[GGA-PBE] Ga1 Nb1 O6 Pb2 in Amm2: theoretical smallest direct gap = 1.937 eV
[GGA-PBEsol] Ni1 Si2 Ti1 in P4/mmm: lowest optical phonon at the zone centre (negative if imaginary) = 64.71 cm⁻¹
[GGA-PBE] Ni1 Si2 Zr1 in P4/mmm, on the lattice of TiNiSi2: density of states within about 0.2 eV of the Fermi level = 0.402 states/eV per atom, mean Fermi velocity = 5.156 10⁵ m/s, largest spin moment on one atom = 0.000 μB
[r²SCAN] ZrTa3Si4 in Cmc21: formation energy = -0.5 eV/atom